DFT results

surface reaction CO(ads) → C(ads) + O(ads) on Si-terminated TaSi₂(101̄2) with 15.7 Si per nm² preadsorbed, lateral cell area: 1.53 nm² by harmonic transition-state theory on r2SCAN+rVV10//rev-vdW-DF2 (remark: the same calculation in rev-vdW-DF2 missed its lab check on clean surfaces' barriers; an adsorbed state may be short-lived; the layer has a lower arrangement that the search missed; the saddle has no imaginary mode on a rigid slab; the surface itself rearranges; the layer is metastable) => log10 of the rate constant of the forward reaction in s⁻¹ at 200 °C 6.2, log10 of the rate constant of the forward reaction in s⁻¹ at 300 °C 7.2, log10 of the rate constant of the forward reaction in s⁻¹ at 400 °C 7.9
reaction Ni(PF3)* → Ni* + PF3* on Ni-terminated δ-Ni2Si(100) (axes b < a < c) precovered with 8.6 SiCl per nm², lateral cell area: 1.05 nm² by harmonic transition-state theory on optB88-vdW//rev-vdW-DF2 (remark: the same calculation in rev-vdW-DF2 missed its lab check on clean surfaces' barriers; the layer rearranges into a higher form than its reference, and a lower one may exist; the layer has a lower arrangement that the search missed) => log10 of the rate constant of the forward reaction in s⁻¹ at 200 °C 10.9, log10 of the rate constant of the forward reaction in s⁻¹ at 300 °C 11.4, log10 of the rate constant of the forward reaction in s⁻¹ at 400 °C 11.7
the reaction cyclo[CCH(O)CH2CH2CCHCH2CH2]* + O* → cyclo[CCH(O)CH2CH2CCHCHCH2]* + OH* on Rh(100) by harmonic transition-state theory on rev-vdW-DF2 (remark: this method missed its lab check on barriers; a lower path, on which other bonds change too, may exist) => log10 of the forward reaction rate per site in s⁻¹ at unit coverages and 200 °C -0.9, log10 of the forward reaction rate per site in s⁻¹ at unit coverages and 300 °C 1.5, log10 of the forward reaction rate per site in s⁻¹ at unit coverages and 400 °C 3.2, log10(k_rev/s⁻¹) at 300 °C, per site at unit coverages -3.4
CpRu(CO)2Et* → CpRu(CO)2(CHCH3)* + H* on Ru(101̄5) with 8.9 NH per nm² preadsorbed, lateral cell area: 1.69 nm² by harmonic transition-state theory on r2SCAN+rVV10//rev-vdW-DF2 (remark: the same calculation in rev-vdW-DF2 missed its lab check on clean surfaces' barriers; may be too fast, as any rise to the separated fragments isn't counted) => log10 of the rate constant of the forward reaction in s⁻¹ at 200 °C 13.0, log10 of the rate constant of the forward reaction in s⁻¹ at 300 °C 13.1, log10 of the rate constant of the forward reaction in s⁻¹ at 400 °C 13.1, log10(reaction probability per collision from the gas) at 300 °C, site blocking by the layer ignored 0.0
the reaction SiH4* + F* → SiH3* + HF* on Si-terminated tetragonal MoSi2(112) precovered with 9.7 F per nm², 1.24 nm² cell by harmonic transition-state theory on optB88-vdW//rev-vdW-DF2 (remark: the same calculation in rev-vdW-DF2 missed its lab check on clean surfaces' barriers; the surface itself rearranges; the layer rearranges into a higher form than its reference, and a lower one may exist; may include a further rebuilding of the surface) => log10 of the forward reaction rate per site in s⁻¹ at unit coverages and 200 °C -12.9, log10 of the forward reaction rate per site in s⁻¹ at unit coverages and 300 °C -8.5, log10 of the forward reaction rate per site in s⁻¹ at unit coverages and 400 °C -5.5, log10(k_rev/s⁻¹) at 300 °C, per site at unit coverages 1.5
reaction Ni(CH2CHCH2)(Cp)* → Ni(Cp)* + CH2CHCH2* on Ni/Si-terminated NiSi(111) precovered with 5.2 Cl per nm², lateral cell area: 1.16 nm² by harmonic transition-state theory on RPBE//rev-vdW-DF2 (remark: the layer rearranges into a higher form than its reference, and a lower one may exist; the search may have missed a lower arrangement of the layer; may be too fast, as any rise to the separated fragments isn't counted; the reactant is unbound in this method, so this means little) => log10 of the rate constant of the forward reaction in s⁻¹ at 200 °C -9.7, log10 of the rate constant of the forward reaction in s⁻¹ at 300 °C -6.0, log10 of the rate constant of the forward reaction in s⁻¹ at 400 °C -3.4
surface step Al(C₂H₅)(CH₃)* → Al(CH₃)* + C₂H₅* on Al-terminated ZrAl₃(110) with the D0₂₃ structure by harmonic transition-state theory on rev-vdW-DF2 (remark: this method missed its lab check on barriers) => log10 of the rate constant of the forward reaction in s⁻¹ at 200 °C 12.8, log10 of the rate constant of the forward reaction in s⁻¹ at 300 °C 12.7, log10 of the rate constant of the forward reaction in s⁻¹ at 400 °C 12.7, log10(k_rev/s⁻¹) at 300 °C, per site at unit coverages 10.7
the reaction Al(Me-amd)Cl* → AlCl* + Me-amd* on Al/Cu-terminated θ-CuAl2(101), Me-amd: N,N'-dimethylacetamidinate by harmonic transition-state theory on optB88-vdW//rev-vdW-DF2 (remark: the same calculation in rev-vdW-DF2 missed its lab check on barriers; the surface itself rearranges; DFT didn't follow the whole path) => log10 of the rate constant of the forward reaction in s⁻¹ at 200 °C 5.9, log10 of the rate constant of the forward reaction in s⁻¹ at 300 °C 6.8, log10 of the rate constant of the forward reaction in s⁻¹ at 400 °C 7.5, log10(k_rev/s⁻¹) at 300 °C, per site at unit coverages 10.5
H atom transfer from adsorbed C₂H₅ to the Si-terminated Mo₅Si₃(110) surface, leaving C₂H₄* by harmonic transition-state theory on RPBE//rev-vdW-DF2 => log10 of the rate constant of the forward reaction in s⁻¹ at 200 °C -0.8, log10 of the rate constant of the forward reaction in s⁻¹ at 300 °C 1.5, log10 of the rate constant of the forward reaction in s⁻¹ at 400 °C 3.1, log10(k_rev/s⁻¹) at 300 °C, per site at unit coverages -1.0
elementary step cyclo[CH₂CH₂CH₂CHCH]_ads → cyclo[CH₂CH₂CHCHCH]_ads + H_ads at the Al-terminated NiAl(100) surface by harmonic transition-state theory on r2SCAN+rVV10//rev-vdW-DF2 (remark: the same calculation in rev-vdW-DF2 missed its lab check on barriers) => log10 of the rate constant of the forward reaction in s⁻¹ at 200 °C 4.8, log10 of the rate constant of the forward reaction in s⁻¹ at 300 °C 6.3, log10 of the rate constant of the forward reaction in s⁻¹ at 400 °C 7.3, log10(k_rev/s⁻¹) at 300 °C, per site at unit coverages 2.4, base-10 logarithm of the reactive sticking coefficient at 300 °C 0.0
reaction Ru(EtCp)2* → Ru(EtCp)* + (EtCp)* on Al/Ru-terminated RuAl(110) by harmonic transition-state theory on optB88-vdW//rev-vdW-DF2 (remark: the same calculation in rev-vdW-DF2 missed its lab check on barriers; the saddle is mainly another motion than the bond's breaking) => log10 of the rate constant of the forward reaction in s⁻¹ at 200 °C -6.4, log10 of the rate constant of the forward reaction in s⁻¹ at 300 °C -3.0, log10 of the rate constant of the forward reaction in s⁻¹ at 400 °C -0.5, log10(k_rev/s⁻¹) at 300 °C, per site at unit coverages -17.9, base-10 logarithm of the reactive sticking coefficient at 300 °C -9.0
N(CH₃)₃ transfer from adsorbed Al(N(CH₃)₃) to the Al-terminated Ni₂Al₃(101̄1) surface leaving an adsorbed Al atom by harmonic transition-state theory on r2SCAN+rVV10//rev-vdW-DF2 (remark: the same calculation in rev-vdW-DF2 missed its lab check on barriers) => log10 of the rate constant of the forward reaction in s⁻¹ at 200 °C 5.1, log10 of the rate constant of the forward reaction in s⁻¹ at 300 °C 6.6, log10 of the rate constant of the forward reaction in s⁻¹ at 400 °C 7.7, log10(k_rev/s⁻¹) at 300 °C, per site at unit coverages 6.8
reaction AlH3(N(CH3)3)* → AlH2(N(CH3)3)* + H* on Al/Sc-terminated Al3Sc(111) precovered with 3.0 (Cp) per nm², lateral cell area: 2.03 nm² by harmonic transition-state theory on rev-vdW-DF2 (remark: this method missed its lab check on clean surfaces' barriers; the surface itself rearranges; may include a further rebuilding of the surface; no saddle, as the path falls straight to the products; may be too fast, as any rise to the separated fragments isn't counted) => log10 of the rate constant of the forward reaction in s⁻¹ at 200 °C 11.4, log10 of the rate constant of the forward reaction in s⁻¹ at 300 °C 11.5, log10 of the rate constant of the forward reaction in s⁻¹ at 400 °C 11.6, log10(reaction probability per collision from the gas) at 300 °C, site blocking by the layer ignored 0.0
decomposition of surface-bound CH₂CHCHO to surface-bound CH₂CHCO and hydrogen adatom on Ni(111) by harmonic transition-state theory on optB88-vdW//rev-vdW-DF2 (remark: the same calculation in rev-vdW-DF2 missed its lab check on barriers) => log10 of the rate constant of the forward reaction in s⁻¹ at 200 °C 8.0, log10 of the rate constant of the forward reaction in s⁻¹ at 300 °C 8.9, log10 of the rate constant of the forward reaction in s⁻¹ at 400 °C 9.6, log10(k_rev/s⁻¹) at 300 °C, per site at unit coverages 8.4, base-10 logarithm of the reactive sticking coefficient at 300 °C 0.0
O loss from WOCl₄* to give WCl₄* and O* on the Si-terminated (112) facet of tetragonal-phase WSi₂ already carrying 6.4 Cl adatoms per nm², lateral cell area: 1.24 nm² by harmonic transition-state theory on rev-vdW-DF2 (remark: this method missed its lab check on clean surfaces' barriers; the surface itself rearranges; the layer has a lower arrangement that the search missed; the saddle has no imaginary mode on a rigid slab; the layer rearranges into a higher form than its reference, and a lower one may exist; may include a further rebuilding of the surface; DFT didn't follow the whole path; the saddle is mainly another motion than the bond's breaking; may be too fast, as any rise to the separated fragments isn't counted) => log10 of the rate constant of the forward reaction in s⁻¹ at 200 °C -3.9, log10 of the rate constant of the forward reaction in s⁻¹ at 300 °C -1.2, log10 of the rate constant of the forward reaction in s⁻¹ at 400 °C 0.7
the reaction TiF4* + H* → TiF3* + HF* on Si-terminated C54-TiSi2(111) precovered with 17.6 H per nm², 1.36 nm² cell by harmonic transition-state theory on RPBE//rev-vdW-DF2 (remark: the surface itself rearranges; the layer has a lower arrangement that the search missed; the barrier may be too high, as the path starts above the reactants' lowest state; the layer rearranges into a higher form than its reference, and a lower one may exist; the search may have missed a lower arrangement of the layer; may include a further rebuilding of the surface; a lower path, on which other bonds change too, may exist; the barrier may be too low, as DFT didn't follow the whole path; may be too fast, as any rise to the separated fragments isn't counted) => log10 of the forward reaction rate per site in s⁻¹ at unit coverages and 200 °C -21.8, log10 of the forward reaction rate per site in s⁻¹ at unit coverages and 300 °C -16.0, log10 of the forward reaction rate per site in s⁻¹ at unit coverages and 400 °C -11.8
the reaction Co(CH2CHCH2)(CO)2* → Co(CO)2* + CH2CHCH2* on Co/Si-terminated CoSi2(110) by harmonic transition-state theory on r2SCAN+rVV10//rev-vdW-DF2 (remark: the same calculation in rev-vdW-DF2 missed its lab check on barriers; the barrier may be too low, as DFT didn't follow the whole path) => log10 of the rate constant of the forward reaction in s⁻¹ at 200 °C 5.7, log10 of the rate constant of the forward reaction in s⁻¹ at 300 °C 7.1, log10 of the rate constant of the forward reaction in s⁻¹ at 400 °C 8.1, log10(k_rev/s⁻¹) at 300 °C, per site at unit coverages 3.3
MoO(OH)I₂(a) → MoOI₂(a) + OH(a) on the molybdenum (111) surface by harmonic transition-state theory on optB88-vdW//rev-vdW-DF2 (remark: the same calculation in rev-vdW-DF2 missed its lab check on barriers) => log10 of the rate constant of the forward reaction in s⁻¹ at 200 °C 10.5, log10 of the rate constant of the forward reaction in s⁻¹ at 300 °C 11.1, log10 of the rate constant of the forward reaction in s⁻¹ at 400 °C 11.5
reaction Hf(N(CH3)2)(NH3)(Cp)* → Hf(NH3)(Cp)* + N(CH3)2* on Hf/N-terminated HfN(100) by harmonic transition-state theory on r2SCAN+rVV10//rev-vdW-DF2 (remark: the same calculation in rev-vdW-DF2 missed its lab check on barriers) => log10 of the rate constant of the forward reaction in s⁻¹ at 200 °C 1.1, log10 of the rate constant of the forward reaction in s⁻¹ at 300 °C 3.4, log10 of the rate constant of the forward reaction in s⁻¹ at 400 °C 5.0, log10(k_rev/s⁻¹) at 300 °C, per site at unit coverages 5.9
dissociation of adsorbed cyclo[CH₂CH₂CH₂CH₂CH] into cyclo[CH₂CH₂CH₂CHCH]* and H* on Ir(100) by harmonic transition-state theory on optB88-vdW//rev-vdW-DF2 (remark: the same calculation in rev-vdW-DF2 missed its lab check on barriers) => log10 of the rate constant of the forward reaction in s⁻¹ at 200 °C 10.6, log10 of the rate constant of the forward reaction in s⁻¹ at 300 °C 11.0, log10 of the rate constant of the forward reaction in s⁻¹ at 400 °C 11.3, log10(k_rev/s⁻¹) at 300 °C, per site at unit coverages 5.1
CCHCHCC* → CHCHC* + C2* on Si/Ti-terminated Ti₅Si₃(0001) by harmonic transition-state theory on r2SCAN+rVV10//rev-vdW-DF2 (remark: the same calculation in rev-vdW-DF2 missed its lab check on barriers; run without spin, with rev-vdW-DF2's change with spin added; the program warned about an electronic state) => log10 of the rate constant of the forward reaction in s⁻¹ at 200 °C 2.0, log10 of the rate constant of the forward reaction in s⁻¹ at 300 °C 3.9, log10 of the rate constant of the forward reaction in s⁻¹ at 400 °C 5.3
surface reaction SiBrI₂(ads) → SiBrI(ads) + I(ads) on ScSi(010) with mixed Sc/Si termination (c < a < b) by harmonic transition-state theory on rev-vdW-DF2 (remark: this method missed its lab check on barriers; further bonds break past the saddle) => log10 of the rate constant of the forward reaction in s⁻¹ at 200 °C 12.0, log10 of the rate constant of the forward reaction in s⁻¹ at 300 °C 12.0, log10 of the rate constant of the forward reaction in s⁻¹ at 400 °C 12.1, log10(k_rev/s⁻¹) at 300 °C, per site at unit coverages 3.0
the reaction Ta(CH3)2(NH2)Cl2* → Ta(CH3)2(NH)Cl2* + H* on N-terminated ε-TaN(10-11) by harmonic transition-state theory on rev-vdW-DF2 (remark: this method missed its lab check on barriers; a bond is so stretched that an adsorbate may be little more than its pieces; the barrier may be far too high, as the path may not begin at the reactant's lowest pose) => log10 of the rate constant of the forward reaction in s⁻¹ at 200 °C 1.4, log10 of the rate constant of the forward reaction in s⁻¹ at 300 °C 3.8, log10 of the rate constant of the forward reaction in s⁻¹ at 400 °C 5.4
I loss from adsorbed SiH₂I₂ to give SiH₂I* and I* on the Co/Si termination of CoSi(100) after preadsorption of 3.4 CO/nm², lateral cell area: 1.17 nm² by harmonic transition-state theory on rev-vdW-DF2 (remark: this method missed its lab check on clean surfaces' barriers; an adsorbed state may be short-lived) => log10 of the rate constant of the forward reaction in s⁻¹ at 200 °C 7.9, log10 of the rate constant of the forward reaction in s⁻¹ at 300 °C 8.7, log10 of the rate constant of the forward reaction in s⁻¹ at 400 °C 9.3